Simulation summary

Formula; System; Functional; Remark; Cell length a [Å]
zinc blende ZnO with Mn on 4.17% of the cation sites; stress-free, one quasi-random Zn46Mn2O48 cell; DFT (r2SCAN); not checked against measurements; 4.560
rock salt Zn0.67Mg0.33O with Ce on 2.08% of the cation sites and compensating vacancies on 2.08% of the cation sites; stress-free, one quasi-random Zn30Mg16CeO48 cell; DFT (r2SCAN); not checked against measurements; 4.266